| Compound | Symmetry | Case | Method | Remark | Result |
|---|---|---|---|---|---|
| CH3C(O)O* + O* → CH2C(O)O* + OH* on Ni(111) | - | - | harmonic transition-state theory on rev-vdW-DF2 | this method missed its lab check on barriers; the barrier may be too low, as DFT didn't follow the whole path | log10 of the site-normalized forward rate constant in s⁻¹ at unit coverages, 200 °C -3.2; log10 of the site-normalized forward rate constant in s⁻¹ at unit coverages, 300 °C -0.6; log10 of the site-normalized forward rate constant in s⁻¹ at unit coverages, 400 °C 1.3; log10 of the reverse rate coefficient in s⁻¹ per surface site at 300 °C, for unit coverages of the reacting species 7.0 |
| reaction Co(acac)3* → Co(CH3C(O)CHC(CH2)O)(acac)2* + H* on Co/Si-terminated CoSi(100) | - | acac: acetylacetonate | rev-vdW-DF2 | this method puts whole depositions too far uphill | Δ_rE for separately adsorbed species -1.22 eV |
| amorphous Al2O3 surface with F at an areal density of 7.2 atoms/nm² | - | C atom (in C2H6Al; bonded to 3 H and Al; one of 2 alike) of reacted AlMe3 (split into C2H6Al (on F) and CH3 (on Al)), areal coverage of 0.90 per square nanometer | r²SCAN on r²SCAN+rVV10 geometries | one small patch, and a learned potential made the glass; the surface is metastable, as it has a lower form; other products may be lower | Bader effective charge of carbon in the ground state -0.76 e; QTAIM charge of C in the presence of the core hole, including the hole's charge -1.40 e; increase in the adsorbate's Bader electron population with the core hole (an overestimate of the charge transfer) 0.08 |
| Lu,Nb-codoped polar orthorhombic ZrO2 (Pca2₁) with 3.12% Lu and 3.12% Nb on the cation sites | - | zero stress, single Zr30LuNbO64 SQS cell, homogeneous polarization switching with polar and spacer layers interchanged | r²SCAN+rVV10 | - | average relative displacement of anions and cations on polarization reversal 0.574 Å; Z* of an anion averaged over its travel -1.97 e |
| Rh(cyclo[C(CH2)CHCHCHCH])(chd) adsorbed on Rh(111) | - | chd: 1,3-cyclohexadiene | rev-vdW-DF2 | this method missed its lab check | ΔE_f (vs. Rh(s), CH4(g), H2(g)) 10.01 eV |
| gaseous tBuCl⁺ | - | doublet, cation of: tert-butyl chloride | ωB97X-D3(BJ) | the ion is at best metastable | vibrational zero-point energy 3.275 eV |
| elementary step Nb(CH3O)* → Nb* + CH3O* on the Si-terminated NbSi2(10-12) slab | - | - | RPBE//rev-vdW-DF2 | this method puts whole depositions too far uphill; the surface itself rearranges | Δ_rE for separately adsorbed species 0.91 eV |
| gaseous InCl2(OPh) | - | name: dichloro(phenoxo)indium | ωB97M-V//ωB97X-D3(BJ) | - | energy of the optimised cation relative to the vertically ionised molecule -0.54 eV; energy of the relaxed anion relative to the anion at the neutral geometry -1.43 eV |
| silicon carbodiimide nitride | No. 41 | B replacing N, Wyckoff position 8b, coordinated by 1 C at an average distance of 1.21 Å, chemical potentials referenced to the elemental phases (Δμ_i = 0) | rev-vdW-DF2 with HSE06 band edges | not converged with the cell's size; not checked against measurements | formation energy (E_F = E_g/2) 3.77 eV; q minimizing the formation energy E_f(q) at E_F = E_g/2 above the VBM 1 e |
| amorphous phase of In-Ga-Zn-O with 5:1:3 cation stoichiometry | - | O atom (of a hydroxyl; neighbours In at 2.25 Å (which has 6 O), In at 2.33 Å (5 O), In at 2.42 Å (6 O); H at 0.988 Å; 0.99 Å from the defect) at interstitial H (charge -1; as a hydroxyl; nearest metals Zn at 2.6 Å, In at 2.8 Å, In at 2.9 Å, In at 3.1 Å and In at 3.1 Å) | HSE06 ΔSCF on r²SCAN geometries | a learned potential made the glass; metals trap two of the electrons, and in HSE06 such forms are almost never as stable as charge +1; includes a lasting rearrangement of the glass; without the cell's charged background, about 0.2 eV higher per unit of positive charge | XPS chemical shift ΔE_b of the O 1s level relative to its mean in the defect-free film 0.42 eV |
| CCCHCC(ads) on Ru(10-11) | - | - | RPBE//rev-vdW-DF2 | the same calculation in rev-vdW-DF2 missed its lab check | E_form using CH4 gas and H2 gas as references 7.04 eV |
| clean TiN (100) facet | - | reaction Mo(NMe2)4 → C8H23MoN4* + H* (by C-H scission, on the surface's metal atoms; Mo(NMe2)4 = tetrakis(dimethylamido)molybdenum) at a full inhibitor layer of bis(dimethylamino)dimethylsilane (bound by SiMe2(NMe2)2 → SiC4H12N* + C2H6N*; 1.1 per nm²), 1.78 nm² periodic slab, gas held at 10 Pa | transition-state theory on optB88-vdW//r²SCAN+rVV10 | not checked against measurements; its electronic state is in doubt; other bonds change too; with estimated vibrations | log k_b (base 10, backward reaction, s⁻¹) at 250 °C 3.5 |
| the reaction cyclo[C(CH2CH3)CH2CHCHCHCH]* → PhEt* + H* on Mo(110) | - | PhEt: ethylbenzene | optB88-vdW//rev-vdW-DF2 | not checked against measurements | Δ_rE for separately adsorbed species -0.99 eV |
| dissociation of adsorbed SiBrCl3 into SiBrCl2* and Cl* on Si-terminated Mo3Si(110) | - | - | harmonic transition-state theory on r²SCAN+rVV10//rev-vdW-DF2 | the same calculation in rev-vdW-DF2 missed its lab check on barriers; DFT didn't follow the whole path | log10 of the reverse rate coefficient in s⁻¹ per surface site at 300 °C, for unit coverages of the reacting species -0.1; log10 of the reaction probability per gas-surface collision at 300 °C -2.1 |
| wurtzite gallium(III) nitride | - | Ag replacing Ga, μ_tot(q = +1) = 3 μB, μ_tot(q = 0) = 2 μB | HSE06 | such values missed their lab check | PL FWHM (0 K, electron capture, initial charge +1) 0.34 eV |
| transgranular (lattice) diffusion of Re in fcc Ir | - | - | r2SCAN | this method missed its lab check; not relaxed in its magnetic state | diffusion barrier of the Re_IrV_Ir pair 3.38 eV |
| the gas-phase dissociative ionization e⁻ + SiMe(NH2)2 → Si(NH2)2 + CH3⁺ + 2 e⁻ | - | - | CCSD(T)//ωB97X-D3(BJ) | not checked against measurements | thermodynamic threshold (T = 0 K) 11.40 eV |
| the aqueous conversion of [Fe(C2HO4)(H2O)5]²⁺ (octahedral, sextet, ligand bound by 1 carboxyl O, protonated at carboxyl O) to [Fe(C2HO4)(H2O)4]²⁺ (octahedral, sextet, ligand bound by 2 carboxyl O, protonated at carboxyl O) | - | balanced by liquid water; ligand, in any protonation state: oxalate | PBE0-D3(BJ)/SMD//B3LYP-D4 with no outer waters | not checked against measurements | standard Gibbs energy difference (products − reactants) at 25 °C -6.2 kJ mol⁻¹ |
| monoclinic (P21/c) ZrO2 with Al on 6.25% of the cation sites and compensating vacancies on 1.56% of the O sites | - | clamped to the polar phase's (001) plane at 0% biaxial strain, in its own lowest orientation, one quasi-random Zr30Al2O63 cell | r²SCAN+rVV10 | - | mass density 5.696 g/cc; effective polar-mode frequency 350 cm^-1 |
| amorphous Ta2O5 | - | reaction Ta-O + HF → Ta-F + H-O of one molecule with one Ta-O bond, at one 1.9 Å bond picked as typical, with the attacked Ta bonded to 6 O, and the leaving O to 3 Ta at angles of 125° and 140° to the bond | PBE0-D3(BJ) on r²SCAN+rVV10 geometries | the same calculation in r2SCAN+rVV10 missed its lab check on reaction energies; a learned potential made the glass; the search is unsure in glasses with a metal; the molecule splits at another bond first; the attacked bond doesn't fully break | net reaction energy E_rxn (reference: molecule in vacuum and empty glass matrix, negative values favorable) 0.65 eV |
| CH3NCH_ad → CH3NC_ad + H_ad on Al-terminated γ-TiAl (110) | - | - | harmonic transition-state theory on RPBE//rev-vdW-DF2 | - | 200 °C forward rate constant, log10(k/s⁻¹) 11.7; 300 °C forward rate constant, log10(k/s⁻¹) 12.0; 400 °C forward rate constant, log10(k/s⁻¹) 12.2; log10 of the reverse rate coefficient in s⁻¹ per surface site at 300 °C, for unit coverages of the reacting species 7.6 |
| free-standing ZrO2 slab (parent phase: non-polar orthorhombic Pbcn, orientation: (011), cation layers: 8) | - | hkl in the 5.0 × 5.6 × 5.2 Å cell setting, 2 H2O/38 Å² adsorbed on each face | LDA on r²SCAN+rVV10 geometries | the same calculation in r2SCAN+rVV10 missed its lab check; the Pbcn crystal isn't quite a minimum; it may have no barrier to the lower form; rough, as the bare film leaves this phase; only metastable | average adsorption energy E_ads per H2O molecule, referenced to the clean slab (negative if favourable) -1.564 eV |
| H_i near the a-Al2O3/a-InGa3Zn2O8 interface | - | on the a-InGa3Zn2O8 side, 5.5 Å from interface 2, bonds: 1 O at charge +1, 2 Ga at charge -1 | r2SCAN | one site in one model; shallow levels aren't counted | q for E_VBM ≤ E_F ≤ E_CBM in a-InGa3Zn2O8 1 e |
| O vacancy with added 2 F near the interface of orthorhombic Hf0.5Zr0.5O2(100) on amorphous SiO2 | - | 0.7 Å from interface 1, on the orthorhombic Hf0.5Zr0.5O2 side | HISS | one site in one model; not checked against measurements | energy released on binding 2 free F atoms at constant charge 0 11.83 eV; binding energy (positive if bound) relative to 2 free F atoms (Fermi level at the VBM of orthorhombic Hf0.5Zr0.5O2) 1.19 eV; binding energy (positive if bound) relative to 2 free F atoms (Fermi level at mid-gap of orthorhombic Hf0.5Zr0.5O2) 7.64 eV; binding energy (positive if bound) relative to 2 free F atoms (Fermi level at the CBM of orthorhombic Hf0.5Zr0.5O2) 11.83 eV |
| an O vacancy in a stack of orthorhombic Hf0.5Zr0.5O2 between TiN(111) electrodes with 5.6 more O per nm² | - | 1.3 Å from the electrode's outer plane at interface 2, at a site bonded to 3 Ti + 1 Zr, 6.3×10¹³ per cm² | PBEsol | one site in one model; the oxide holds a little charge at the Fermi level; only its sign was checked against measurements | shift in electron barrier height (positive if the EWF increases) 0.01 eV |
| polar orthorhombic ZrO2 containing Ge on 12.5% of the cation sites in a planar arrangement, adjacent cation planes normal to the a axis being filled in turn | - | stress-free Zr28Ge4O64 supercell, uniform polarization switching through the Pbcm phase, oxygen passing through the cation planes | PBEsol | not checked against measurements | polarisation switching barrier 161.6 meV per formula unit; total energy change on polarization reversal with the dopant configuration frozen 1.9 meV per formula unit; P_s along c (ΔP/2) 83.5 μC/cm² |
| (Ba, Ta) co-doped anatase TiO2 (1 Ba_Ti + 2 Ta_Ti in 16 f.u.) | - | most stable configuration found, fully relaxed cell, P1 symmetry | r²SCAN+rVV10 | not checked against measurements | effective co-ordination number of tantalum 5.8; largest tantalum shift from the ideal position 0.27 Å; ⟨Ba–X⟩ bond length 2.521 Å; minimum first-shell bond length R_min of Ba 2.456 Å; effective co-ordination number of barium 5.9; largest barium shift from the ideal position 0.47 Å |
| initially clean bixbyite In2O3(111) with 2.3 adsorbed H atoms per nm² | - | 1.78 nm^2 surface supercell | rev-vdW-DF2//r²SCAN+rVV10 | electrons probably enter the slab's conduction band, so it's sensitive to the cell and method | modification-induced vacuum level shift, measured against the potential deep inside the slab -0.81 eV |
| pair of neutral Sn and Pb atoms in vacuum | - | lowest state found, φ defined by V(r) = (Z_1Z_2e²/4πε_0r)φ(r) | scalar-relativistic r²SCAN | not checked against measurements; lacks spin-orbit coupling, which matters here | screening function at an interatomic distance of 2 Å 0.000105; screening function at an interatomic distance of 2.2 Å -3.89e-06; screening function at an interatomic distance of 2.4 Å -6.55e-05 |
| monoclinic ZrO2(010) between TiN(001) electrodes with 5.5 more O per nm² | - | O atom (bonded to 2 Ti at 1.93 to 2.07 Å and 1 Zr at 2.13 Å; 2.0 Å into the monoclinic ZrO2(010) from the electrode's outer plane) in a stack | PBEsol ΔSCF on r²SCAN geometries | atoms' shifts narrowly missed their lab check; one small model of the interface; the shift's zero is unsure by a few tenths of an eV | O 1s CLS vs. mean BE in m-ZrO2(010) at 3–5.5 Å from the metal -0.72 eV; initial-state contribution to the O 1s core-level shift relative to the mean line position 3 to 5.5 Å from the metal in monoclinic ZrO2(010) -0.08 eV; screening part of the O 1s CLS vs. the mean line in m-ZrO2(010) at 3–5.5 Å from the metal -0.64 eV |
| β-silicon nitride | No. 176 | Mg replacing Si, charge state -2 | r2SCAN | such values missed their lab check; the frozen core may make Si's shifts 10 to 20% too large | initial-state contribution to the Si 2p XPS binding-energy shift from the pristine crystal, averaged over 2 atoms 2.9 Å from the defect centre -1.47 eV; initial-state contribution to the Si 2p XPS binding-energy shift from the pristine crystal, averaged over 3 atoms 3.0 Å from the defect centre -1.41 eV; initial-state contribution to the Si 2p XPS binding-energy shift from the pristine crystal, averaged over 3 atoms 3.1 Å from the defect centre -1.43 eV |
| monoclinic hafnium dioxide | No. 14 | N replacing O, O site, CN = 3 (Hf), d_avg = 2.08 Å, M = 0 μB (q = +1), 1 μB (q = 0) | DD-r²SCAN | one charge is never the lowest (negative U); a lower electronic state was found; one vibration describes it poorly; the carrier changes its orbital on the way; the host also self-traps holes; such barriers missed their lab check, and real ones can be far lower | classical hole capture barrier at charge 0 from the configuration coordinate diagram 0.06 eV; E_b (Marcus), hole capture, q = 0 0.14 eV |